Calculations on a Ga atom (neighbours O at 1.84, 1.84 and 1.94 Å; nearest metal Ga at 3.14 Å; 1.8 Å from the defect) with the most spin in its sphere at an O vacancy (charge +1; the missing O was bonded to 2 In and 1 Ga; nearest metals Ga at 1.8 Å, In at 2.5 Å, In at 2.5 Å, Zn at 2.9 Å and Ga at 3.0 Å) in a-InGaZnO (In:Ga:Zn = 2:3:1) with LAK on r²SCAN geometries (remark: a learned potential made the glass; it may ionize in a larger cell; this form is never the stable one in HSE06) yield a s-orbital spin population in the atom's PAW sphere of 0.139 electrons, an atomic p spin population (PAW sphere) of 0.099 electrons and a net spin of d character in the atom's projector augmented-wave sphere of 0.003 electrons.
Calculations on a Si dopant on a Sn site (Si_Sn) in rutile tin dioxide (P4₂/mnm, No. 136) (neutral charge state) with DFT-r2SCAN yield an on-site spring constant k_min of silicon in the most compliant direction of 13.1 eV/Å², an on-site force constant of Si along the intermediate principal axis of 18.3 eV/Å² and an on-site IFC of Si (stiffest axis) of 24.1 eV/Å².
With LAK on r²SCAN geometries, we obtain for a Ga atom (bonded to 4 O; 3.93 Å from the defect) at an O vacancy holding one H (charge -1; as H on metal; the missing O was bonded to 1 In and 2 Zn; nearest metals Zn at 1.9 Å, In at 2.2 Å, Zn at 2.4 Å, Ga at 3.0 Å and Zn at 3.5 Å) in amorphous InGaZnO₄ (remark: such values missed their lab check; a learned potential made the glass; metals trap two of the electrons, and in HSE06 such forms are almost never as stable as charge +1; the sign means little, as η is near 1) a C_Q(⁷¹Ga) of -7.2 MHz.
Calculations on an O atom (bonded to 3 In; 2.91 Å from the defect) at an O vacancy holding one H (charge -1; as H on metal; the missing O was bonded to 3 In and 1 Ga; nearest metals Ga at 1.6 Å, In at 2.2 Å, In at 2.4 Å, In at 2.5 Å and Ga at 3.4 Å) in a-InGaZnO (In:Ga:Zn = 2:1:2) with DFT-r2SCAN (remark: such values missed their lab check; a learned potential made the glass; the structure isn't a minimum in HSE06; it may ionize in a larger cell; metals trap two of the electrons, and in HSE06 such forms are almost never as stable as charge +1) yield a ¹⁷O quadrupole coupling constant (C_Q) of 6.02 MHz and an asymmetry parameter of the nuclear quadrupole interaction of 0.14.
Calculations on dissociative electron attachment to gas-phase BCl₂I yielding Cl⁻ and BClI with CCSD(T)//ωB97X-D3(BJ) (remark: not checked against measurements) yield a reaction threshold energy from thermochemistry at 0 K of 1.43 eV.
Calculations on CH₂C(C)NH₂* → CH₂CC* + NH₂* on the Mo/N-terminated β-Mo₂N(001) surface with r²SCAN+rVV10//rev-vdW-DF2 (remark: not checked against measurements; the program warned about an electronic state) yield a reaction energy with each species adsorbed separately of -0.42 eV.
With binary-encounter-Bethe (BEB) theory on Hartree-Fock orbitals with an ωB97M-V threshold, we obtain for gaseous In(dmae) (name: (2-dimethylaminoethoxo)indium) (remark: not checked against measurements) a total ionization cross section at an incident electron energy of 50 eV of 16.5 Å², a total ionization cross section at an incident electron energy of 70 eV of 17.7 Å², a total ionization cross section at an incident electron energy of 100 eV of 17.5 Å², a total ionization cross section at an incident electron energy of 200 eV of 14.4 Å², a total ionization cross section at an incident electron energy of 500 eV of 8.71 Å² and a total ionization cross section at an incident electron energy of 1000 eV of 5.36 Å².
Calculations on the reaction N-H* + SiH4 → N-SiH3* + H2 (first ligand exchange) on β-Si₃N₄ (0001) surface with NH₂ and NH densities of 6.0 and 6.0 nm⁻², respectively (1.50 nm² surface cell) with HSE06-D3(BJ)//r²SCAN+rVV10 (remark: not checked against measurements) yield an adsorption energy of the reactant before it reacts (negative values mean binding) of -0.29 eV, a reaction energy after desorption of the gaseous product, relative to the separated reactants of -0.60 eV, an energy of reaction from isolated reactants to adsorbed products, before any product desorbs of -0.68 eV and a desorption energy of the gas-phase product of 0.08 eV.